Calculated properties

Cd$_{2}$Mg$_{4}$YLa (P4/mmm, No. 123)
functional: DFT (PBEsol)
formation enthalpy: -0.16 eV/atom

Fe3Al (I4/mmm), (100) surface, 10.0 Å film
functional: HISS
remark: doubtful: the run may have ended in a false, metastable or unconverged electronic or spin state
average DOS within approximately ±0.2 eV of the Fermi level: 0.180 states/eV per atom
spin polarization around the Fermi energy: 13.95 %

Sc$_{5}$YSiSe$_{3}$S$_{2}$ (Cm, No. 8)
functional: r2SCAN meta-GGA
mean atomic volume: 20.3 Å3/atom

Ga$_{4}$Tl$_{4}$S$_{6}$TeSe (Cm, No. 8)
functional: r2SCAN meta-GGA
energy of mixing ΔE$_{mix}$ (reference states: Tl$_{2}$Ga$_{2}$S$_{3}$Te and Tl$_{2}$Ga$_{2}$S$_{3}$Se, both in space group Pm): 1.853 meV atom⁻¹

Si$_{8}$CGe$_{7}$ (Pmm2, No. 25)
functional: HSE06 hybrid DFT
calculated gap between the highest occupied and lowest unoccupied levels: 0.107 eV

ZnSrLiF$_{6}$ (P312, No. 149), (11-20)-oriented surface, 10.3 Å film
functional: r2SCAN+D4+SOC
remark: doubtful: it includes the strain energy of another functional's geometry
specific surface energy: 0.54 J/m2

NiIr$_{5}$ (Pm, No. 6)
functional: DFT (PBEsol)
average DOS within approximately ±0.4 eV of the Fermi level: 1.339 states/eV per atom

BaCaC2O6 (P21/m, #11), Si_C (site 2 of 2), substituted fraction x = 1/8
functional: TASK
calculated largest E$_{g}$ near the Fermi energy: 6.055 eV
calculated gap between the highest occupied and lowest unoccupied levels: 6.055 eV

Ba$_{2}$As (I4/mmm, No. 139), (100)-oriented surface, 9.8 Å film
functional: r2SCAN meta-GGA
work function: 2.00 eV

Cu$_{3}$PdLa$_{3}$ (C2, No. 5)
functional: r2SCAN meta-GGA
cell parameter a: 5.877 Å
lattice parameter b: 19.43 Å
lattice parameter c: 3.930 Å

InBiS$_{3}$ (Pnma, No. 62), Cd at the Bi position, 1 in 8
functional: optPBE-vdW
remark: doubtful: it includes the strain energy of another functional's geometry
substitutional energy: 1.16 eV

GaPdF$_{6}$ (P-1, No. 2), (010)-oriented surface, 3.7 Å film
functional: r2SCAN+SOC
average DOS within approximately ±0.2 eV of the Fermi level: 1.364 states/eV per atom

Mg$_{2}$SiGePAs$_{3}$ (P1, No. 1)
functional: PBEsol+D3(BJ)
remark: doubtful: it includes the strain energy of another functional's geometry
energy of mixing ΔE$_{mix}$ (reference states: Mg$_{2}$Si$_{2}$PAs$_{3}$ and Mg$_{2}$Ge$_{2}$PAs$_{3}$, both in space group C2): -0.507 meV atom⁻¹

HgK$_{2}$GeSe$_{4}$ (I-42m, No. 121), (100)-oriented surface, 15.9 Å film
functional: HSE06 hybrid DFT
specific surface energy: 0.17 J/m2

GaAl$_{3}$P$_{3}$Sb (Amm2, No. 38)
functional: HSE06 hybrid DFT
mass per unit volume: 3.376 g/cm³
average nearest-neighbor distance: 2.407 Å
cell parameter a: 3.988 Å
lattice parameter b: 7.990 Å
lattice parameter c: 11.28 Å
average distance from Al to its 4 nearest neighbors: 2.443 Å

MnRaSbF (P4/nmm, No. 129), (100)-oriented surface, 4.5 Å film
functional: HSE06 hybrid DFT
remark: not the ground state; doubtful: it includes the strain energy of another functional's geometry
specific surface energy: 0.63 J/m2